{"compound": "Se4SnV", "space_group": "No. 10", "method": "r²SCAN+D3(BJ)", "density [g cm⁻³]": 5.768, "mean nearest-neighbor separation [Å]": 2.562, "mean bond length at the Sn site for 6-fold coordination [Å]": 2.688, "mean bond length at the V site for 6-fold coordination [Å]": 2.541}